Computed values

crystal; system; method; remark; result
SiH₂I₂ adsorbate on Si-terminated Mo₃Si(110) bearing 14.8 F atoms nm⁻²; 1.35 nm² cell; RPBE//rev-vdW-DF2; "the same calculation in rev-vdW-DF2 missed its lab check on clean surfaces; the surface itself rearranges; the layer rearranges into a lower form than its reference; an adsorbed state may be short-lived; it may split as it lands; may include a further rebuilding of the surface"; binding energy to the surface (negative if bound) 0.25 eV
EtSH adsorbed on GaN(0001), with three Cl for every four top Ga atoms; coverage 0.95 per nm², intact; ωB97M-V//r2SCAN+rVV10; "not checked against measurements; the slab has an unscreened polarization field"; ΔE_ads (negative means binding) -0.32 eV
Cu(P(CH3)3)(acac) adsorbed on Al-terminated θ-CuAl2(001) precovered with 2.7 CH3CH(CH2)CH3 per nm²; 1.83 nm² cell, acac: acetylacetonate; rev-vdW-DF2; "this method missed its lab check on clean surfaces; the surface itself rearranges; a bond is so stretched that an adsorbate may be little more than its pieces; the layer rearranges into a higher form than its reference, and a lower one may exist; an adsorbed state may be short-lived; it may split as it lands; the search may have missed a lower arrangement of the layer"; "binding energy to the surface (negative if bound) -3.65 eV; adsorption energy relative to that on the clean surface (positive = destabilized) 0.07 eV"
CH₃ adsorbate on Ru(10-15) predosed with 1.2 dmbd per square nanometre; 1.69 nm² cell, dmbd: 2,3-dimethylbutadiene; optB88-vdW//rev-vdW-DF2; the same calculation in rev-vdW-DF2 missed its lab check on clean surfaces; binding energy to the surface (negative if bound) -2.57 eV
acetylacetone (enol) adsorbed on bare Ge(111), with adatoms and rest atoms (2×2); coverage 0.60 per nm², intact; RPBE-D3//r2SCAN+rVV10; the same calculation in r2SCAN+rVV10 missed its lab check; ΔE_ads (negative means binding) -0.20 eV
CH₃-precovered Mo(321) (7.2 CH₃ per nm²) with adsorbed CH₄; 1.11 nm² cell; RPBE//rev-vdW-DF2; "the same calculation in rev-vdW-DF2 missed its lab check on clean surfaces; the search may have missed a lower arrangement of the layer"; "binding energy to the surface (negative if bound) 0.10 eV; adsorption energy relative to that on the clean surface (positive = destabilized) -0.01 eV"
Si₃H₈ adsorbate on Si-terminated NiSi₂(111) bearing 15.6 Ni atoms nm⁻²; 1.15 nm² cell; optB88-vdW//rev-vdW-DF2; "the same calculation in rev-vdW-DF2 missed its lab check on clean surfaces; an adsorbate has partly split; it may split as it lands"; binding energy to the surface (negative if bound) -2.87 eV
hexafluorobutadiene adsorbed on fluorinated bixbyite Y2O3(111), with 3.1 bridging F per nm²; coverage 0.52 per nm², intact; r2SCAN+rVV10; "not checked against measurements; at best metastable, as a reacted form is lower in r2SCAN+rVV10"; ΔE_ads (negative means binding) -2.28 eV